DFT-r2SCAN run on In3AuRh (space group P3m1) finished: density = 10.47 g/cm³, energy above competing phases = 10 meV/atom, cohesive energy = 3.60 eV/atom, states at Fermi level = 0.24 per eV per atom
DFT-r2SCAN run on Sn9Ca4Te13 (space group I4/m) finished: density = 5.65 g/cm³, energy above competing phases = 18 meV/atom, cohesive energy = 3.33 eV/atom
DFT-r2SCAN run on Hf3WOs2N (space group Fd-3m) finished: density = 16.62 g/cm³, cohesive energy = 7.81 eV/atom, states at Fermi level = 0.405 per eV per atom
DFT-r2SCAN run on Hf8Pd9Sn7 (space group F-43m) finished: density = 10.62 g/cm³, cohesive energy = 5.29 eV/atom, states at Fermi level = 0.231 per eV per atom
DFT-r2SCAN run on Nb2Ag2O7 (space group R3m) finished: density = 6.05 g/cm³, energy above competing phases = 90 meV/atom, cohesive energy = 5.32 eV/atom, states at Fermi level = 0.16 per eV per atom
r2SCAN+rVV10 run on half-Heusler PdMgSb finished: density = 6.80 g/cm³, energy above competing phases = -48 meV/atom, cohesive energy = 3.67 eV/atom, states at Fermi level = 0.40 per eV per atom
r2SCAN+rVV10 run on VNiLiO4 (space group P4122) finished: density = 4.45 g/cm³, energy above competing phases = -15 meV/atom, cohesive energy = 5.50 eV/atom [lab value: VNiLiO4 (spinel, Fd-3m): density 4.328 g/cm³ (X-ray density)]
r2SCAN+rVV10 run on zircon-type ScAsO4 (space group I41/amd) finished: density = 4.45 g/cm³, energy above competing phases = -113 meV/atom, cohesive energy = 5.64 eV/atom
DFT-r2SCAN run on Al5Mn2 (space group Cmcm) finished: density = 3.96 g/cm³, energy above competing phases = 38 meV/atom, cohesive energy = 3.70 eV/atom, states at Fermi level = 0.38 per eV per atom
DFT-r2SCAN run on HfGd2O5 (space group Cmcm) finished: density = 7.42 g/cm³, energy above competing phases = 55 meV/atom, cohesive energy = 7.30 eV/atom
DFT-r2SCAN run on Au2Zn3O6 (space group Cccm) finished: density = 7.63 g/cm³, energy above competing phases = 99 meV/atom, cohesive energy = 3.46 eV/atom
DFT-r2SCAN run on WTaHf3Si3N (space group P-31m) finished: density = 12.28 g/cm³, energy above competing phases = -16 meV/atom, cohesive energy = 6.99 eV/atom, states at Fermi level = 0.51 per eV per atom
DFT-r2SCAN run on InPt (space group P63/mmc) finished: density = 12.66 g/cm³, cohesive energy = 4.67 eV/atom, states at Fermi level = 0.299 per eV per atom
DFT-r2SCAN run on InZr2 (space group P63/mmc) finished: density = 7.35 g/cm³, energy above competing phases = 9 meV/atom, cohesive energy = 4.93 eV/atom, states at Fermi level = 1.07 per eV per atom
DFT-r2SCAN run on Mg9Zn3GeSe13 (space group R3) finished: density = 3.75 g/cm³, energy above competing phases = 51 meV/atom, cohesive energy = 3.36 eV/atom
DFT-r2SCAN run on Cd2Hf2N (space group P-3m1) finished: density = 11.25 g/cm³, energy above competing phases = -16 meV/atom, cohesive energy = 4.77 eV/atom, states at Fermi level = 0.31 per eV per atom